First-principles data

Compound, Case, Functional, Remark, Harmonic wavenumber [cm-1]
alpha-cristobalite SiO2 (101) surface carrying 4.9 × 10¹⁴ single silanols/cm², "band of the Hf-Cl stretch of Cl bonded to Hf (the lower in wavenumber of 2 such; one mode per cell) at the reacting site after the step Ta-O-H* + HfCl4 → Ta-O-HfCl3* + HCl (earlier: TaCl5 binds at O-H and loses Cl as HCl, then H2O replaces the grafted group's Cl with OH, releasing HCl (four times)), cell area 1.6 nm²", rev-vdW-DF2, "such values missed their lab check in r2SCAN+rVV10; the product may have lower forms; less sure, as it couples to atoms that were held", 305